First-principles data

r²SCAN+rVV10 run on TiNb2 [Fmmm] finished: theoretical density = 7.36 g/cm^3, formation energy ΔEcp relative to the most competing phases = 27 meV per atom, E_coh = 6.13 eV atom⁻¹, density of states at the Fermi energy = 1.26 per eV per atom
r²SCAN+rVV10 run on delafossite silver gallium oxide [R-3m, #166] finished: theoretical density = 7.35 g/cm^3, formation energy ΔEcp relative to the most competing phases = -67 meV per atom, E_coh = 4.44 eV atom⁻¹